DFT results

MnTe(110) slab (#225), 3.9 Å thick layer / PET-OMat-S (machine-learned potential) (remark: not the ground state) / surface formation energy 0.36 J m⁻²
In$_{8}$Te$_{2}$Se$_{3}$S$_{3}$ (#156) / MACE-MPA-0+D3(BJ) (machine-learned potential) / ΔH$_{f}$ -0.46 eV per atom
Si$_{2}$CGe(11-20) slab (#160), 5.3 Å thick layer / PBE+D3 (remark: doubtful: it includes the strain energy of another functional's geometry) / surface formation energy 1.35 J m⁻²
HfZrSe$_{6}$ (#6), isolated sheet, 2 monolayers / PBE+D3(BJ) / cleavage energy 0.45 J m⁻²